First-principles data

When Nb5Si2As [#140] is calculated with r2SCAN+rVV10, the shear modulus of elasticity is 124 GPa and the Young's modulus E is 309 GPa.
We ran HSE06 hybrid DFT on SnSiO4 [#82] and found that its mean atomic volume is 18 Å³/atom.
We ran r2SCAN meta-GGA on SnCdCu2Se3S [#8] and found that its lowest antisite pair formation energy is 0.19 eV.
We ran r2SCAN meta-GGA on the (0 2 1) Ca2Na3SbS6 surface [#12] (remark: may be polar) and found that its surface energy per unit area is 0.6 J/m^2.